Calculated properties

At the r2SCAN meta-GGA level, (111) cleavage through a layer of substitutional S on Cu sites in cubic copper (Cu) (Fm-3m) (9.04 S per nm² or 1 per 2 primitive cells of the plane, neutral cell, cut between atomic planes 2.06 Å apart) shows a tensile stress across the cleavage plane when rigidly opened by 0.25 Å of 8.44 GPa, a tensile stress across the cleavage plane when rigidly opened by 0.39 Å of 9.14 GPa, a tensile stress across the cleavage plane when rigidly opened by 0.45 Å of 9.10 GPa, a tensile stress across the cleavage plane when rigidly opened by 0.65 Å of 8.20 GPa, a tensile stress across the cleavage plane when rigidly opened by 0.9 Å of 6.72 GPa and a tensile stress across the cleavage plane when rigidly opened by 1.4 Å of 4.12 GPa.
At the r2SCAN meta-GGA level, (100) cleavage through a layer of substitutional Sc on Ti sites in cubic titanium nitride (TiN) (Fm-3m) (2.79 Sc per nm² or 1 per 4 primitive cells of the plane, neutral cell, cut between atomic planes 2.12 Å apart, with Ti and N outermost on both sides) shows a tensile stress across the cleavage plane when rigidly opened by 0.25 Å of 27.7 GPa, a tensile stress across the cleavage plane when rigidly opened by 0.39 Å of 30.1 GPa, a tensile stress across the cleavage plane when rigidly opened by 0.45 Å of 29.9 GPa, a tensile stress across the cleavage plane when rigidly opened by 0.65 Å of 25.8 GPa, a tensile stress across the cleavage plane when rigidly opened by 0.9 Å of 18.7 GPa and a tensile stress across the cleavage plane when rigidly opened by 1.4 Å of 7.85 GPa.
According to r2SCAN meta-GGA, (111) cleavage of cubic lead selenide (PbSe) (Fm-3m) (cut between atomic planes 1.78 Å apart, with Se outermost on one side and Pb on the other) has a tensile stress across the cleavage plane when rigidly opened by 0.15 Å of 4.20 GPa, a tensile stress across the cleavage plane when rigidly opened by 0.3 Å of 7.58 GPa, a tensile stress across the cleavage plane when rigidly opened by 0.45 Å of 10.1 GPa, a tensile stress across the cleavage plane when rigidly opened by 0.6 Å of 11.9 GPa, a tensile stress across the cleavage plane when rigidly opened by 0.8 Å of 13.1 GPa and a tensile stress across the cleavage plane when rigidly opened by 0.96 Å of 13.4 GPa.
According to r2SCAN meta-GGA, (0001) cleavage through a layer of substitutional W on Ru sites in hexagonal ruthenium (Ru) (P63/mmc) (3.95 W per nm² or 1 per 4 primitive cells of the plane, neutral cell, cut between atomic planes 2.13 Å apart) has a tensile stress across the cleavage plane when rigidly opened by 2.2 Å of 7.83 GPa.
At the r2SCAN meta-GGA level, (10-10) cleavage through a layer of substitutional F on N sites in hexagonal tantalum nitride (TaN) (P-6m2) (WC-type structure, 2.95 F per nm² or 1 per 4 primitive cells of the plane, neutral cell, cut between atomic planes 1.70 Å apart, with N outermost on one side and Ta on the other) (remark: r2SCAN probably overstates the clean faces' magnetism) shows a tensile stress across the cleavage plane when rigidly opened by 2.2 Å of 0.63 GPa.
According to DFT (PBEsol), (001) cleavage of tetragonal FeNi (P4/mmm) (L10 structure, cut between atomic planes 1.77 Å apart, with Ni outermost on one side and Fe on the other) has a tensile stress across the cleavage plane when rigidly opened by 1.4 Å of 21.6 GPa, a tensile stress across the cleavage plane when rigidly opened by 1.9 Å of 12.0 GPa, a tensile stress across the cleavage plane when rigidly opened by 2.6 Å of 4.46 GPa and a tensile stress across the cleavage plane when rigidly opened by 3.6 Å of 0.77 GPa.
According to r2SCAN meta-GGA, (100) cleavage of cubic BeCu (Pm-3m) (cut between atomic planes 1.34 Å apart, with Cu outermost on one side and Be on the other) has a tensile stress across the cleavage plane when rigidly opened by 1.05 Å of 22.1 GPa, a tensile stress across the cleavage plane when rigidly opened by 1.4 Å of 16.8 GPa, a tensile stress across the cleavage plane when rigidly opened by 1.9 Å of 10.2 GPa, a tensile stress across the cleavage plane when rigidly opened by 2.6 Å of 4.64 GPa and a tensile stress across the cleavage plane when rigidly opened by 3.6 Å of 1.18 GPa.
According to r2SCAN meta-GGA, cleavage on the (100) plane of IrO2 (P42/mnm) (rutile-type structure, cut between atomic planes 0.53 Å apart, with O outermost on both sides) (remark: r2SCAN probably overstates the clean faces' magnetism) has a tensile stress across the cleavage plane when rigidly opened by 1.4 Å of 14.9 GPa, a tensile stress across the cleavage plane when rigidly opened by 1.9 Å of 5.97 GPa, a tensile stress across the cleavage plane when rigidly opened by 2.6 Å of 1.70 GPa and a tensile stress across the cleavage plane when rigidly opened by 3.6 Å of 0.30 GPa.
According to r2SCAN meta-GGA, (100) cleavage through a layer of substitutional V on Mo sites in cubic molybdenum (Mo) (Im-3m) (2.52 V per nm² or 1 per 4 primitive cells of the plane, neutral cell, cut between atomic planes 1.58 Å apart) (remark: r2SCAN probably overstates the clean faces' magnetism) has a tensile stress across the cleavage plane when rigidly opened by 2.2 Å of 11.7 GPa.